* BaAuZn2Pb (I4mm), on the lattice of BaAuZn2Ge: r2SCAN density of states within about 0.2 eV of the Fermi level 0.344 states/eV per atom, shear modulus (Hill average) 28.96 GPa, Young's modulus (Hill average) 79.16 GPa, elastic constant C11 154.9 GPa, elastic constant C12 53.89 GPa, elastic constant C13 86.20 GPa
* rock-salt GaTe (Fm-3m), +1.5% uniaxial strain along [001], other dimensions held: PBEsol density of states within about 0.2 eV of the Fermi level 0.401 states/eV per atom, mean Fermi velocity 11.36 10⁵ m/s, energy relative to the unstrained cell 1.223 meV/atom, uniaxial stress, positive in tension 1.300 GPa
* TiPdSi2 (P4/mmm), +2% isotropic strain within the (001) plane: r2SCAN density of states within about 0.2 eV of the Fermi level 0.456 states/eV per atom, energy relative to the unstrained cell 7.400 meV/atom, mean in-plane stress, positive in tension 3.930 GPa
* Pt4Ag3Sn (I4/mmm), +1.2% isotropic strain within the (110) plane: AM05 (remark: doubtful: the k-mesh, or the interpolation on it, may be too coarse) density of states within about 0.2 eV of the Fermi level 0.362 states/eV per atom
* LaMnIn5 (P4/mmm), -0.5% isotropic strain within the (100) plane: PBEsol density of states within about 0.2 eV of the Fermi level 0.628 states/eV per atom, spin polarisation near the Fermi level -29.88 %, largest spin moment on one atom 2.810 μB, energy relative to the unstrained cell 0.729 meV/atom, mean in-plane stress, positive in tension -0.696 GPa
* V2Fe2Co3 (R3m), constrained to the Mn2Fe2Co3 lattice: PBEsol density of states within about 0.2 eV of the Fermi level 1.478 states/eV per atom, spin polarisation near the Fermi level 0.95 %, largest spin moment on one atom 1.909 μB
* CaMgPt4 (F-43m), constrained to the CaMgNi4 lattice: PBEsol density of states within about 0.2 eV of the Fermi level 0.678 states/eV per atom
* MgScPt2Ga2 (P-3m1): LDA density of states within about 0.2 eV of the Fermi level 0.442 states/eV per atom
* 3R-tantalum carbosulfide (R-3m), +3% isotropic strain within the (0001) plane: rVV10 density of states within about 0.2 eV of the Fermi level 0.300 states/eV per atom, energy relative to the unstrained cell 27.15 meV/atom, mean in-plane stress, positive in tension 8.644 GPa
* Hg5Al2 (I4/mmm), at 2.5 GPa: rSCAN density of states within about 0.2 eV of the Fermi level 0.347 states/eV per atom
* Y3Tl (Pm-3m), -0.75% biaxial strain in the (111) plane: OFR2 density of states within about 0.2 eV of the Fermi level 1.476 states/eV per atom, mean Fermi velocity 2.261 10⁵ m/s, energy relative to the unstrained cell 1.099 meV/atom, mean in-plane stress, positive in tension -0.787 GPa
* NiCu4S5 (I-4): BEEF-vdW density of states within about 0.2 eV of the Fermi level 0.901 states/eV per atom